Simulation summary

An Al atom occupying a Ge lattice site (next to 2 Ge and 6 Sc) in orthorhombic ScGe2 (Cmcm) (site fraction 1/36) was studied in r2SCAN, where its a equals 3.873 Å, its unit cell dimension b equals 15.04 Å, its c-axis length equals 3.795 Å, its doped-site bond distance d_avg, averaged over the 8 nearest neighbours equals 2.831 Å and its relative variation of the volume per atom equals 0.185 %.
Within PBEsol, a (100) slab of tetragonal Zr2TiSi2 (P4/mbm) (film 13.6 angstroms in thickness) is found to have a vacuum work function of 3.56 eV.
monoclinic CuAuF5 (C2/c) was studied in rVV10, where its a equals 6.954 Å, its unit cell dimension b equals 8.006 Å and its c-axis length equals 6.940 Å.
monoclinic In8AlGaP6Sb4 (C2) was studied in r2SCAN+rVV10, where its CBM effective mass equals 0.05 mₑ.
rhombohedral Ni3In2Se2 (R-3m) was studied in HSE06, where its electronic DOS in a window of about ±0.4 eV centered on the Fermi energy equals 0.310 states/eV per atom.
O substituting for Cl in TlCoBiCl6 (P312) (1 in 18) was studied in HSE06, where its a equals 6.749 Å, its c-axis length equals 7.069 Å, its doped-site bond distance d_avg, averaged over the 2 nearest neighbours equals 1.975 Å and its relative variation of the volume per atom equals -3.531 %.
Within HSE12, a (11-20) slab of rhombohedral Po (R-3m) (film 11.9 angstroms in thickness) (remark: doubtful) is found to have a vacuum work function of 4.58 eV.
trigonal MoCo3Si5 (P3m1) was studied in r2SCAN, where its ΔH_f equals -0.36 eV atom⁻¹.